DFT results

DFT (r2SCAN) run on rhombohedral AlLaO3 [R-3c], N dopant on an O site complexed with a N dopant on an O site, charge-state-specific ground-state geometry (remark: not checked against measurements) finished: transition level above valence band (+3/+2) = 0.96 eV
HISS run on beta-SiC, Cu dopant on a Si site, spin-polarized, total moment 2 μB at charge state +1 and 3 μB at charge state 0 (remark: the spin is unsure; this method missed its lab check) finished: transition level above valence band (+1/0) = 0.26 eV, transition level below conduction band (+1/0) = 2.49 eV
DD-r²SCAN run on ZrHfO4 [Pc], Y dopant on a Zr site complexed with a C dopant on an O site, atomically ordered alloy, global-minimum geometry for each charge state q (remark: its two charges lie on unlike sites or axes; not checked against measurements) finished: transition level above valence band (+2/+1) = 3.38 eV, pressure coefficient of the transition level's height above the valence band (+2/+1) = -15 meV/GPa, pressure coefficient of the transition level's depth below the conduction band (+2/+1) = 28 meV/GPa
DFT (r2SCAN) run on diamond cubic Si, C in an interstitial position complexed with substitutional Al, total spin moment of 0 μB in the +1 charge state and 1 μB in the 0 charge state, with a metastable structure in the 0 charge state (remark: it has rearranged away from the named sites; the same atoms are lower as another defect; this method missed its lab check) finished: transition level above valence band (+1/0) = 0.28 eV, transition level below conduction band (+1/0) = 0.50 eV
r²SCAN with HSE06 band edges run on Al7ScN8 [Cm], Mo in an interstitial position, chemically ordered alloy (remark: a lower state may be missing; less sure for a partly filled d or f shell; the host's gap may be too narrow) finished: transition level above valence band (0/-1) = 5.21 eV, transition level below conduction band (0/-1) = 0.14 eV
hybrid DFT (HSE06) run on diamond-cubic Ge [Fd-3m], As on Ge's site next to P on Ge's site, net spin 0 μB at charge +2 and 1 μB at charge +1 (remark: the pair isn't bound at some charges) finished: transition level above valence band (+2/+1) = 0.23 eV, transition level below conduction band (+2/+1) = 0.56 eV
hybrid DFT (HSE06) run on B1 MgO, Ti dopant on a Mg site complexed with a Na dopant on a Mg site, charge-state-specific ground-state geometry (remark: not checked against measurements) finished: transition level above valence band (+1/0) = 3.50 eV, pressure coefficient of the transition level's height above the valence band (+1/0) = 3 meV/GPa, pressure coefficient of the transition level's depth below the conduction band (+1/0) = 61 meV/GPa
r²SCAN with HSE06 band edges run on Zn4SeS3 [P-43m], Ru dopant on a Zn site, chemically ordered alloy (remark: less sure for a partly filled d or f shell; the host's gap may be too narrow) finished: transition level above valence band (+2/+1) = 0.66 eV, transition level below conduction band (+2/+1) = 2.37 eV, transition level above valence band (+1/0) = 1.29 eV, transition level below conduction band (+1/0) = 1.74 eV, transition level above valence band (0/-1) = 2.07 eV, transition level below conduction band (0/-1) = 0.96 eV